Computed values

clean Si(001)-2×1, strained by −3.0% in its plane, reaction Si2H6(g) → Si2H5* + H* (dissociative adsorption) at the two atoms of one dimer (bare Si and bare Si), 2.22 nm² cell by transition-state theory on r²SCAN+rVV10 (remark: this method missed its lab check on barriers) => log10 of the number of barrier crossings per second per free site from the gas at 1 Torr, 400 °C 3.9, log10 of the number of barrier crossings per second per free site from the gas at 1 Torr, 600 °C 3.2, log10 of the number of barrier crossings per second per free site from the gas at 1 Torr, 800 °C 2.9, log10 of the number of barrier crossings per second per free site from the gas at 1 Torr, 1000 °C 2.7, log10 k (s⁻¹) for barrier crossing from the adsorbed state, 400 °C 10.2, log10 k (s⁻¹) for barrier crossing from the adsorbed state, 600 °C 10.5
fluorine-covered α-cristobalite SiO₂(101) at 4.9 F atoms/nm², etch step (*O)2SiF2 + CF2(g) → (*O)SiF2-CF2-*O (CF2 inserting into the Si-O back bond; once the site has reacted with 1 HF), supercell cross-section 1.63 nm² by transition-state theory on rev-vdW-DF2//r²SCAN+rVV10 (remark: r2SCAN+rVV10 missed its lab check on barriers) => decadic logarithm of the barrier-crossing frequency per vacant site in s⁻¹ from the gas at 1 Torr and 25 °C -5.0, decadic logarithm of the barrier-crossing frequency per vacant site in s⁻¹ from the gas at 1 Torr and 250 °C -2.6, decadic logarithm of the barrier-crossing frequency per vacant site in s⁻¹ from the gas at 1 Torr and 600 °C -1.1, log₁₀ of the surface reaction rate constant k (s⁻¹) from the adsorbed state at 25 °C 2.7, log₁₀ of the surface reaction rate constant k (s⁻¹) from the adsorbed state at 250 °C 5.9